methylated amorphous SiO2 (a model of SiOCH), with 2.8 Si-CH3 and 1.4 OH per nm², H2 adsorbed on a full inhibitor layer of butylphosphonic acid (bound by BuPO3H2 + OH* → PC4H10O3* + H2O; 0.7 per nm²), 1.45 nm² cell by rev-vdW-DF2//r2SCAN+rVV10 (remark: r2SCAN+rVV10 missed its lab check on layers' densities and losses; one patch of a glass that a learned potential made; the slab may have a lower form) → adsorption energy for molecular (undissociated) adsorption, negative if favorable -0.09 eV
clean W(110), ZrCl4 adsorbed on a full inhibitor layer of aniline (bound by aniline → C6H6N* + ½ H2; 2.0 per nm²), less one molecule per cell,, 1.48 nm² periodic slab model by r2SCAN+rVV10 (remark: not checked against measurements) → adsorption energy for molecular (undissociated) adsorption, negative if favorable -3.83 eV
amorphous Si3N4 with 4.3 NH2 and 4.3 NH per 100 Å² of surface, triethylaluminium adsorbed, 1.16 nm² periodic slab model by r2SCAN+rVV10 (remark: not checked against measurements; one patch of a glass that a learned potential made; the slab has a lower form) → adsorption energy for molecular (undissociated) adsorption, negative if favorable -1.80 eV
OH-terminated amorphous Al2O3 (7.2 OH nm⁻²), Mo(CO)6 adsorbed on a full inhibitor layer of hexanethiol (bound by HexSH + OH* → C6H13S* + H2O; 4.5 per nm²), less one molecule per cell,, 1.11 nm² periodic slab model by r2SCAN+rVV10 (remark: not checked against measurements; one patch of a glass that a learned potential made; the slab has a lower form) → adsorption energy for molecular (undissociated) adsorption, negative if favorable -0.55 eV
clean Cu(111), HfI4 adsorbed on a full inhibitor layer of pyridine (bound by pyridine → C5H4N* + ½ H2; 4.7 per nm²), 1.48 nm² periodic slab model by r2SCAN+rVV10 (remark: not checked against measurements) → adsorption energy for molecular (undissociated) adsorption, negative if favorable -0.61 eV
bare TiN(100), dicarbonyl(methylcyclopentadienyl)(nitrosyl)molybdenum adsorbed on a full inhibitor layer of acetic acid (bound by AcOH → C2H3O2* + ½ H2; 5.6 per nm²), less one molecule per cell,, 1.78 nm² cell by rev-vdW-DF2//r2SCAN+rVV10 (remark: not checked against measurements; its electronic state is in doubt) → adsorption energy for molecular (undissociated) adsorption, negative if favorable -0.97 eV
bare Ru(0001), (cyclopentadienyl)tris(dimethylamido)hafnium adsorbed on a full inhibitor layer of benzotriazole (bound by benzotriazole → C6H5N3*; 1.9 per nm²), less one molecule per cell,, 1.57 nm² cell by optB88-vdW//r2SCAN+rVV10 (remark: not checked against measurements) → adsorption energy for molecular (undissociated) adsorption, negative if favorable -1.30 eV
OH-terminated amorphous HfO2 (6.7 OH nm⁻²), MoO2Cl2 adsorbed on a full inhibitor layer of trimethoxy(propyl)silane (bound by Si(nPr)(OMe)3 + H* → SiC5H13O2* + CH4O; 2.5 per nm²), less one molecule per cell,, 1.19 nm² periodic slab model by rev-vdW-DF2//r2SCAN+rVV10 (remark: not checked against measurements; includes a rearrangement of the surface; one patch of a glass that a learned potential made) → adsorption energy for molecular (undissociated) adsorption, negative if favorable -1.27 eV